cubic Y2O3 (Ia-3), N on O's site next to a vacancy of O, charge +2, spin 1/2, about C1 symmetry, nucleus: Y with 5 O at 2.22 to 2.34 Å and 1 N at 2.39 Å, 2.39 Å from the atom with the most spin by r2SCAN on HSE06 geometries (remark: the isotropic part lacks core polarization) => A_iso(⁸⁹Y) 5.01 MHz, anisotropic ⁸⁹Y hyperfine parameter b (A∥ = a + 2b) -0.73 MHz